DFT results

Cl on C's site next to Ga on Si's site in 4H-SiC (P63mc) (4H polytype, charge -2, C1 symmetry, atom: the defect's Cl, with 3 Si and 1 Ga as neighbours) was studied in PBEsol at r²SCAN's lattice, where its largest wavenumber from the one-atom partial Hessian (rest of the lattice frozen) equals 299 cm-1.